Simulation summary

crystal & space group & system & method & remark & result \\
\hline
WRuN & P4/nmm & - & DFT (PBEsol) & - & density of states within about 0.2 eV of the Fermi level 0.690 states/eV per atom \\
LaLuO3 (lanthanum lutetium oxide) & - & thin (11-20)-oriented layer, thickness ≈ 8 Å, indices referred to the ordered cell & PBE0@PBE & - & electron affinity 0.8 eV \\
GeGaSbTe4 & R3m & nanosheet, 2L & DFT (r2SCAN) & doubtful & density of states within about 0.2 eV of the Fermi level 0.607 states/eV per atom \\
CdCl2 (cadmium dichloride) & R-3m & nanosheet, 5L & r2SCAN+D3(BJ) & - & cleavage energy 0.2 J/m2 \\
Cd5ZnO6 & C2/m & - & MACE-MPA-0 (machine-learned potential) & - & volume 13 Å³/atom \\
Pb6S3SeTe2 & C2/m & - & DFT (r2SCAN) & doubtful: it includes the strain energy of another functional's geometry & energy of formation -0.6 eV/atom \\
Y3In2Al2GaN8 & Cm & - & PET-OMAD-S (machine-learned potential) & - & shear modulus (Hill average) 81.56 GPa; Young's modulus (Hill average) 207.6 GPa; highest zone-centre vibration of the computed cell 647.4 cm⁻¹ \\
SnSiGe2 & Pmn21 & (100) surface, 8.2 Å film, hydrogen-capped & DFT (PBE) & - & ionization energy 4.6 eV \\
ordered Sc0.5In0.5N & Pmmn & - & PET-MAD-S 1.6 (machine-learned potential) & - & bulk modulus 192 GPa \\
beta-PtI2 & P21/c & (010) surface, 17.0 Å film & RPBE & - & ionization energy 5.4 eV \\
ordered Sn0.25Ge0.125Si0.625 & R3m & P_Si (site 5 of 5), sublattice concentration 1/20 & DFT (PBE) & doubtful & net spin moment of the cell 0.282 μB; largest spin moment on one atom 0.014 μB \\
ordered Sc0.6Al0.1In0.3N & Amm2 & - & DFT (PBE) & - & calculated band gap 0.5 eV \\